Simulation summary

BiIn2AsS6 in #8
functional: r2SCAN+rVV10
magnetic moment: 0.0 μB per atom

AgMg2InTe4 in #121
functional: HSE
magnetic moment: 0.0 μB per atom

DyTiO3Cl in #12
functional: HSE
remark: 4f levels left out
calculated least direct gap: 5.00 eV
calculated band gap with spin-orbit coupling: 4.97 eV

Mg4In2N in #141
functional: r²SCAN
formation energy: -0.4 eV per atom

YCuAs2 in #129, (101)-oriented surface
functional: r²SCAN
work function: 4.5 eV

chalcopyrite MgSiAs2
functional: RPBE
adsorption energy of C by RPBE: 3.04 eV

Mg2Al2Te2S3 in P-3m1
functional: r²SCAN
density: 3.40 g/cm³
energy above competing phases: 32 meV/atom
cohesive energy: 3.83 eV/atom

CrF3 in #167, (01-12)-oriented surface
functional: r2SCAN+U
surface energy: 1.0 J/m²